DFT results

[DFT (LDA)] Mg and Ta co-doped wurtzite AlN (25% and 12.5% of cation sites, respectively), (0001) layer biaxially strained by -3%, one quasi-random Al30Mg12Ta6N48 structure, one polar domain (remark: not checked against measurements): e33 = 1.45 C/m2, e31 = -0.74 C/m2, e15 = -0.58 C/m2, piezoelectric stress constant e31,f of a clamped thin film = -1.31 C/m2
[hybrid DFT (HSE06)] wurtzite AlN in which Be replaces 6.25% of the cations and 2.08% of the N sites are left vacant for charge compensation, zero stress, one Al45Be3N47 special quasirandom structure (SQS) (remark: this method missed its lab check): calculated E_gap (counting any defect levels) = 3.18 eV
[DD-PBE0 on HSE06 geometries] wurtzite AlN (space group P63mc), interstitial Al, charge +2, spin 1/2, about C3v symmetry, nucleus: N with 4 Al at 1.88 to 1.90 Å, 2.71 Å from the atom with the most spin, mean of 3 alike (remark: this charge is never the stable one): isotropic hyperfine parameter A_iso of ¹⁴N = 31.4 MHz, ¹⁴N dipolar HFCC A_dip (A∥ = A_iso + 2A_dip) = 3.75 MHz, ∫(ρ↑ − ρ↓) dV over the atom's Voronoi cell = 0.085 electrons
[DFT (PBEsol)] polar orthorhombic (Pca21) Hf0.5Zr0.5O2 with Ga on 3.12% of the cation sites and Ta on 3.12% of the cation sites, stress-free, one quasi-random Hf15Zr15GaTaO64 cell (remark: not checked against measurements): a-axis length = 5.242 angstrom, b = 5.022 angstrom, c-axis lattice parameter = 5.048 angstrom
[harmonic transition-state theory on r2SCAN+rVV10//rev-vdW-DF2] Al–CH3 bond cleavage in adsorbed Al(CH3) to give adsorbed fragments on Mo(321) (remark: the same calculation in rev-vdW-DF2 missed its lab check on barriers): 200 °C forward rate constant, log10(k/s⁻¹) = 11.3, 300 °C forward rate constant, log10(k/s⁻¹) = 11.5, 400 °C forward rate constant, log10(k/s⁻¹) = 11.7, log10 of the backward rate constant in site⁻¹ s⁻¹ at 300 °C and unit coverages = 7.0
[ωB97M-V//ωB97X-D3(BJ)] gaseous MoCl2(NMe2)⁻, anion of: dichloro(dimethylamido)molybdenum: spin degeneracy of the electronic ground state = 5
[CCSD(T)//PBE0-D3(BJ)] gas-phase reaction CoCp(cod) → CoCp + cod, cod: 1,5-cyclooctadiene (remark: not checked against measurements; the program warned about an electronic state): bond dissociation energy at 298 K (as an enthalpy) = 340.7 kJ mol⁻¹
[DFT (r2SCAN)] amorphous oxide of In and Ga in the atomic ratio 1:2, O atom (bonded to 1 In and 2 Ga; 3.67 Å from the defect) at interstitial H (charge -1; as a hydroxyl; nearest metals Ga at 2.5 Å, In at 2.6 Å, Ga at 2.7 Å, In at 2.7 Å and In at 3.5 Å) (remark: not checked against measurements; a learned potential made the glass; metals trap two of the electrons, and in HSE06 such forms are almost never as stable as charge +1; includes a lasting rearrangement of the glass; without the cell's charged background, about 0.2 eV higher per unit of positive charge; with the core hole its sign may differ): initial-state O 1s core-level binding energy shift relative to the O average in the defect-free film = 0.19 eV, initial-state ΔBE(O 1s) vs. the same atom without the defect = 0.20 eV
[ωB97X-D3(BJ)] gaseous Ni(allyl)2⁻, doublet, anion of: bis(allyl)nickel: charge on the Ni atom from Hirshfeld population analysis (HPA) = 0.04 e, Hirshfeld charge on each allyl ligand = -0.52 e, Hirshfeld spin density on Ni = 0.76, Hirshfeld spin population on each allyl ligand = 0.12
[transition-state theory on optB88-vdW//r2SCAN+rVV10] bare TiN(100) slab, reaction MoF6 → MoF5* + F* at a full inhibitor layer of aniline (bound by aniline → C6H6N* + ½ H2; 4.5 per nm²), less one molecule per cell,, surface cell area 1.78 nm², p = 10 Pa (remark: not checked against measurements; from a constrained structure, not a true saddle; the adsorbed precursor is ionized, so this holds only at about one per cell; the rate leaves out the wait in a deeper state, so may be far too fast; the top may be a constrained point on the way into the layer; with estimated vibrations): base-10 logarithm of the per-site net rate in s⁻¹ at 250 °C, assuming no competing reactions = 4.2, base-10 logarithm of the per-site net rate in s⁻¹ at 400 °C, assuming no competing reactions = 4.1, base-10 logarithm of the per-site net rate in s⁻¹ at 550 °C, assuming no competing reactions = 4.1
[DFT (r2SCAN)] InGaZnO4 (IGZO) (space group P2/m), Sn_In–v_In complex, row-ordered Ga/Zn, charge state -2, at two In sites, one coordinated by 6 O (2.15–2.21 Å), the other by 6 O (2.17–2.23 Å): net Bader charge of one oxygen atom located 1.5 Å from the centre of the defect = -1.26 e, net Bader charge of one oxygen atom located 1.6 Å from the centre of the defect = -1.29 e, O Bader charge averaged over 2 atoms located 2.7 Å from the center of the defect = -1.30 e, In Bader charge averaged over 2 atoms located 2.8 Å from the center of the defect = 1.94 e, net Bader charge of one oxygen atom located 2.9 Å from the centre of the defect = -1.28 e, net Bader charge of one oxygen atom located 3.0 Å from the centre of the defect = -1.28 e
[scalar-relativistic r2SCAN] O–Sb pair (neutral atoms, isolated), lowest-lying state found, measured from the free-atom dissociation limit (remark: not checked against measurements): pair interaction energy at an interatomic distance of 0.2 Å = 7601.0 eV, pair interaction energy at an interatomic distance of 0.25 Å = 4689.8 eV, pair interaction energy at an interatomic distance of 0.3 Å = 3079.6 eV, pair interaction energy at an interatomic distance of 0.35 Å = 2139.7 eV, pair interaction energy at an interatomic distance of 0.4 Å = 1545.5 eV, pair interaction energy at an interatomic distance of 0.45 Å = 1131.7 eV